Task: estimate the RPBE//r2SCAN+rVV10 result for the reaction Cu(PMe3)2* + 2 Cl* → Cu vacancy + CuCl2(PMe3)2(g) at a top Cu atom (originally bonded to 4 Cl) on CuCl<sub>2</sub>(001) facet (surface area of 1.67 nm² per cell) (remark: not checked against measurements; a lower magnetic state may exist; a state may be metastable; a structure isn't fully relaxed; another spin state is close in energy; includes a change of distant moments; its electronic state is in doubt).
Answer: energy required for desorption of the etch product 0.04 eV

Q: What does DD-PBE0 give for one N atom replacing one O atom in amorphous In-Ga-Zn oxide (In:Ga:Zn atomic ratio 4:1:1) (O site originally coordinated by four In atoms at 2.12, 2.15, 2.17 and 2.20 Å) (remark: a learned potential made the glass; not checked against measurements, and a related check on crystals missed; a single hole may be bound too weakly; one site in one model)?
A: The E<sub>c</sub> − ε(1+/0) is 0.63 eV, the E<sub>c</sub> − ε(0/1-) is 1.29 eV, the ε(1+/0) − E<sub>v</sub> is 2.23 eV and the ε(0/1-) − E<sub>v</sub> is 1.57 eV.

Q: What does r²SCAN give for interstitial O<sub>2</sub> in amorphous In-Ga-O (In:Ga = 1:1) (void-adjacent site whose q = 0 configuration is triplet O<sub>2</sub> with neither O metal-bound) (remark: a learned potential made the glass; not checked against measurements, and a related check on crystals missed; one site in one model)?
A: The E<sub>c</sub> − ε(0/2-) is 0.58 eV, the E<sub>c</sub> − ε(0/1-) is 0.65 eV and the E<sub>c</sub> − ε(1-/2-) is 0.50 eV.

Q: What does B2GP-PLYP-D3(BJ)//ωB97X-D3(BJ) give for the gas-phase reaction e + MgCl(NH<sub>2</sub>) → Mg(NH<sub>2</sub>) + Cl⁺ + 2e (remark: not checked against measurements)?
A: The E<sub>th</sub> (thermochemical, 0 K) is 17.67 eV.

Task: estimate the HSE06 on r2SCAN geometries result for an In atom (bonded to 6 O; 3.93 Å from the defect) at an O vacancy (charge 0; the missing O was bonded to 2 In and 2 Zn; nearest metals Zn at 1.6 Å, In at 1.9 Å, In at 2.2 Å, Zn at 2.4 Å and In at 3.5 Å) in amorphous In-Ga-Zn oxide (In:Ga:Zn = 2:1:1) (remark: such values missed their lab check, which had only other elements; a learned potential made the glass).
Answer: ¹¹⁵In quadrupole coupling C_Q (eQV_zz/h) 179 MHz

Q: What does PBE0-D3(BJ) on a saddle from the learned potential OrbMol-v2 give for the bimolecular gas-phase exchange MoI<sub>4</sub> + Al(CH<sub>3</sub>)<sub>3</sub> → Mo(CH<sub>3</sub>)I<sub>3</sub> + Al(CH<sub>3</sub>)<sub>2</sub>I (remark: not checked against measurements; DFT didn't confirm this saddle)?
A: The transition-state electronic energy relative to the separated reactants (triplet path) is -33.7 kJ/mol.

Q: What does r2SCAN with half a core hole give for an O atom (neighbours Ga at 1.86 Å (which has 4 O), Ga at 1.90 Å (4 O), Ga at 2.00 Å (5 O)) in amorphous InGaZnO4 (defect-free, quenched sample 4, 1 eV broadening, energy scale calibrated to ZnO's measured peak) (remark: not checked against measurements; a learned potential made the glass)?
A: The O K-edge XANES peak height (absolute cross section, peak 1 of 2) is 1.12 Mb and the absolute height of the 2nd of 2 peaks in the oxygen K-edge absorption spectrum is 1.11 Mb.

Q: What does ωB97M-V//ωB97X-D3(BJ) give for the gas-phase dissociative ionization e⁻ + Mo(NMe2)2 → Mo(NMe2)⁺ + NMe2 + 2 e⁻ (remark: not checked against measurements)?
A: The E<sub>th</sub> (thermochemical, 0 K) is 9.25 eV.

Q: What does r2SCAN+rVV10//rev-vdW-DF2 give for cyclo[CH<sub>2</sub>CH<sub>2</sub>CH<sub>2</sub>CH<sub>2</sub>CH<sub>2</sub>CH<sub>2</sub>CHCH] adsorbate on the Al-terminated θ-CuAl<sub>2</sub>(001) facet (remark: the same calculation in rev-vdW-DF2 missed its lab check on binding energies)?
A: The G<sub>ads</sub> (harmonic), 10 Pa, 200 °C is -0.01 eV, the G<sub>ads</sub> (harmonic), 10 Pa, 300 °C is 0.27 eV and the G<sub>ads</sub> (harmonic), 10 Pa, 400 °C is 0.56 eV.

Task: estimate the HSE06 result for a vacancy of O in ZrSiO4 [I41/amd] (charge -1, spin 1/2, about Cs symmetry, nucleus: Zr with 7 O at 2.11 to 2.29 Å, 3.56 Å from the atom with the most spin).
Answer: net unpaired spin inside the atomic Voronoi polyhedron 0.020 electrons, PAW-sphere s spin population of the atom 0.001 electrons and atomic d spin population ρ<sub>d</sub> (PAW sphere) 0.013 electrons

Task: estimate the rev-vdW-DF2//r2SCAN+rVV10 result for the etch step (*Ge)GeCl3 → *GeCl + GeCl2(g) (GeCl2 leaving; once the site has reacted with 2 Cl2) on Ge(100) 2×1 with both atoms of every dimer bearing one Cl (surface area of 1.28 nm² per cell) (remark: not checked against measurements; includes the strain of a crowded layer).
Answer: surface reaction energy before product desorption -0.23 eV

Q: What does r²SCAN give for an As substitutional next to a Zn substitutional in diamond cubic Si [Fd-3m] (global-minimum configuration found for each charge state)?
A: The ε(0/1-) − E<sub>v</sub> is 0.17 eV, the pressure coefficient of the (0/-1) charge transition level with respect to the valence band edge is -3 meV/GPa and the pressure derivative of the (0/-1) level depth below the conduction-band minimum is -14 meV/GPa.

Q: What does rev-vdW-DF2//r2SCAN+rVV10 give for Ta(NMe2)5 adsorbed on fluorinated monoclinic ZrO2(-111), with 18.0 F per nm² (undissociated, 0.75 molecules/nm²) (remark: not checked against measurements; the surface is metastable, as it has a lower form; a bond of the surface opens)?
A: The binding energy to the surface (negative if bound) is -1.58 eV.

Q: What does PBEsol ΔSCF on r2SCAN+rVV10 geometries give for a C atom (bonded to 3 H and C) of intact adsorbed acetic acid on clean TiN(100) (coverage = 0.86/nm2) (remark: not checked against measurements; the hole is probably overscreened in this small cell; a charge-transfer final state, so the main line may lie higher)?
A: The vacuum-referenced C 1s binding-energy shift (work function of the adsorbate-free surface added) vs. gas-phase AcOH (C bonded to 3 H and C) is -1.89 eV.

Task: estimate the r2SCAN+rVV10//rev-vdW-DF2 result for the dissociation of adsorbed CH<sub>2</sub>C(O)CHC(C)O into adsorbed CH<sub>2</sub>C(O)CC(C)O and H on Mo(321) (remark: not checked against measurements).
Answer: energy of reaction with all species adsorbed separately -0.11 eV

Task: estimate the HISS result for a regular Si atom (as a self-trapping site) near the interface of Si4O5N2 on Si(001) (0.6 Å into the amorphous Si4O5N2 from interface 1, at a site bonded to 1 N + 3 O, Fermi level at the VBM of Si) (remark: one site in one model; not checked against measurements).
Answer: E<sub>f</sub>(q = 0) relative to the neutral as-built site 0.00 eV

Q: What does scalar-relativistic CCSD(T) give for an isolated pair of neutral C and P atoms (lowest electronic state found, relative to the separate atoms) (remark: not checked against measurements)?
A: The E<sub>int</sub> at R = 0.7 Å is 96.68 eV, the E<sub>int</sub> at R = 0.8 Å is 61.97 eV, the E<sub>int</sub> at R = 0.9 Å is 36.55 eV, the E<sub>int</sub> at R = 1 Å is 19.24 eV, the E<sub>int</sub> at R = 1.1 Å is 8.165 eV and the E<sub>int</sub> at R = 1.2 Å is 1.467 eV.

Task: estimate the rev-vdW-DF2 on r2SCAN+rVV10 geometries result for one Ar atom in non-crystalline Al<sub>2</sub>O<sub>3</sub> (one cell's bottleneck, 6 Al/6 O ring, center 1.42 Å from nearest undisplaced glass atom, min. contact Ar–Al 2.45 Å) (remark: not checked against measurements; a learned potential made the glass; bonds of the glass change).
Answer: overall permeation barrier along the optimal minimum-energy path (MEP) through the glass, referenced to the isolated gas species 4.63 eV

Task: estimate the r2SCAN on rescaled PBEsol geometries result for a free-standing 1.31 nm diameter [110] nanowire of CoAl [Pm-3m] (48 atoms per repeat, as Al24Co24) (remark: not checked against measurements).
Answer: excess energy with respect to bulk at 0 K 0.590 eV per atom and effective surface energy γ<sub>eff</sub> at 0 K (excess energy per nominal area) 2.76 J/m^2

Task: estimate the HISS result for Os on Hf's site in monoclinic HfO2 [P21/c] (net spin 3 μB at charge +1 and 2 μB at charge 0) (remark: such barriers missed their lab check, and real ones can be far lower).
Answer: nonradiative electron capture barrier in the Marcus approximation, charge state +1 before capture 1.86 eV

Task: estimate the PBE0-D3(BJ)/SMD//B3LYP-D4 with no outer waters and a literature proton hydration energy result for the aqueous half-reaction [Cu(C4H5NO4)(H2O)3] + e⁻ ⇌ [Cu(C4H5NO4)(H2O)]⁻ + 2 H2O (ligand, in any protonation state: iminodiacetate) (remark: the same calculation in ωB97M-V/SMD missed its lab check; the method's mean absolute error on like measurements is 0.38 V).
Answer: standard redox potential (vs. SHE) -0.37 V

Q: What does ωB97M-V//ωB97X-D3(BJ) give for gaseous TaHCl⁻ (triplet, anion of: chlorohydridotantalum) (remark: a ground state's spin is unsure)?
A: The electronic energy of the S = 2 state relative to the S = 1 state is 0.38 eV.

Task: estimate the r2SCAN+rVV10 result for the etch step *Ga + *OH + HI(g) → *Ga-I + H2O(g) (HI turning OH into H2O) on slab of GaN(10-10) with one OH adsorbed at each top-layer Ga site and one H at each top-layer N site (simulation cell of 0.99 nm²).
Answer: change in supercell dipole along the outward surface normal, from the pre-reaction surface to the post-reaction surface free of gaseous products -0.12 e Å

Task: estimate the RPBE//r2SCAN+rVV10 result for the reaction In* + 3 F* + TMEDA(g) → In vacancy + InF3(TMEDA)(g) (TMEDA = tetramethylethylenediamine) at a top In atom (originally bonded to 3 O and 3 F) on fluorinated bixbyite In<sub>2</sub>O<sub>3</sub>(111) with 3.4 F/nm² (surface area of 1.78 nm² per cell) (remark: not checked against measurements).
Answer: energy of the overall reaction per atom removed 2.38 eV

Q: What does PBE0-D3(BJ) on r2SCAN+rVV10 geometries give for the reaction Si-O + NH3 → Si-NH2 + H-O of one molecule with one Si-O bond in amorphous SiOCN with 11 at.% H (Si<sub>40</sub>O<sub>40</sub>N<sub>18</sub>C<sub>10</sub>H<sub>14</sub> model) (lowest obtained in a survey of bonds of the same type) (remark: barely checked against measurements; the glass is a bond-switching model; probably about 0.2 eV too low, to judge by coupled cluster on molecules)?
A: The E(TS) − E(free molecule) − E(empty glass) is 0.33 eV.

Q: What does r2SCAN-D4//ωB97X-D3(BJ) give for the gas-phase ion-pair formation e⁻ + Hf(NEtMe)2 → Hf(NEtMe)⁺ + NEtMe⁻ + e⁻ (remark: not checked against measurements)?
A: The E<sub>th</sub> (thermochemical, 0 K) is 8.82 eV.

Q: What does LAK give for interstitial O atom in a TiN(001)/amorphous ZrO<sub>2</sub>/TiN(001) structure with 5.2 O/nm² added (at interface 2, 9.1 Å from the electrode's outer plane, in amorphous ZrO<sub>2</sub>, 8.6×10¹³ per cm²) (remark: one site in one model; the defect moves or rebonds away from this site; includes a wider rearrangement of the stack; a lone defect's would differ; only one void was searched; not checked against measurements)?
A: The defect formation energy at the electrode Fermi level, referenced to O<sub>2</sub> molecules is -2.36 eV.

Task: estimate the r2SCAN+rVV10 with PBEsol's Born charges and ε∞ result for (Sc, Nb) co-doped SrTiO<sub>3</sub> perovskite (1 Sc and 1 Nb on Ti sites per 4 f.u.) (minimum-energy configuration among those sampled, fully optimized, P1 symmetry, a ≤ b ≤ c in pseudocubic notation, monodomain, clamped-cell response at 0 K) (remark: this method missed its lab check; a very soft mode makes the permittivity uncertain along one axis; functionals disagree on how polar it is; the cell is polar, so this may be a frozen ferroelectric's response; omits the quantum motion that keeps real SrTiO3 non-polar).
Answer: lowest principal value of the static dielectric constant κ 85.3, middle principal value of the diagonalised static permittivity tensor 130 and ε<sub>static</sub> (largest eigenvalue) 166

Q: What does harmonic transition-state theory on r2SCAN+rVV10//rev-vdW-DF2 give for the reaction W(cyclo[CCHCHCHCH])* → W* + cyclo[CCHCHCHCH]* on W(110) (remark: the same calculation in rev-vdW-DF2 missed its lab check on barriers; no saddle, and the path may rise further)?
A: The log₁₀ of the forward rate constant k<sub>f</sub> (s⁻¹) at 200 °C is 7.8, the log₁₀ of the forward rate constant k<sub>f</sub> (s⁻¹) at 300 °C is 8.5, the log₁₀ of the forward rate constant k<sub>f</sub> (s⁻¹) at 400 °C is 9.1 and the base-10 logarithm of the per-site reverse rate constant in s⁻¹ at 300 °C and unit coverages is 8.3.

Q: What does r2SCAN+rVV10 give for samarium-doped HfO<sub>2</sub> in the polar Pca2_1 phase, Sm on 12.5% of cation sites with compensating V_O on 3.12% of O sites (cell and ions relaxed to zero stress, single Hf<sub>28</sub>Sm<sub>4</sub>O<sub>62</sub> SQS cell, single-domain state, 1 along the long axis, 3 along P measured from the fluorite phase) (remark: not checked against measurements)?
A: The elastic constant C<sub>11</sub> is 331 GPa, the elastic constant C<sub>22</sub> is 375 GPa, the elastic constant C<sub>33</sub> is 377 GPa, the elastic constant C<sub>23</sub> is 132 GPa, the elastic constant C<sub>13</sub> is 115 GPa and the elastic constant C<sub>12</sub> is 147 GPa.

Task: estimate the rev-vdW-DF2 result for splitting of chemisorbed HCO into adsorbed CH and an oxygen adatom on Al-terminated Al<sub>3</sub>Ta(110) (remark: this method missed its lab check).
Answer: forward barrier E<sub>a</sub>,fwd, referenced to the adsorbed reactant 0.08 eV

Task: estimate the transition-state theory on optB88-vdW//r2SCAN+rVV10 result for the reaction RuO4 → RuO3* + O* at a full inhibitor layer of trichloro(propyl)silane (bound by Si(nPr)Cl3 → SiC3H7Cl2* + Cl*; 2.0 per nm²), less one molecule per cell, on clean copper (111) surface (1.48 nm² surface unit cell, gas-phase pressure of 10 Pa) (remark: not checked against measurements; its electronic state is in doubt; the inhibitors move aside, over an unknown barrier; with estimated vibrations).
Answer: E<sub>a</sub>(from adsorbed state, 250 °C) in the Arrhenius rate law 0.76 eV, log10(k/s⁻¹) from the adsorbed state at 250 °C 5.8, log10 of the back-reaction rate constant in s⁻¹ at 250 °C 10.5 and log10 of the forward turnover frequency in s⁻¹ at 250 °C, neglecting the reverse reaction 4.2